Q: What does DFT (PBEsol) give for CuNi (P-6m2) (SL with (m, n) = (1, 1))?
A: The calculated density is 9.402 g/cm3, the average distance from each atom to its closest neighbor is 2.467 angstrom, the cell parameter a is 2.467 angstrom, the unit cell dimension c is 4.097 angstrom, the average distance from Ni to its 12 nearest neighbors is 2.481 angstrom and the average distance from Cu to its 12 nearest neighbors is 2.481 angstrom.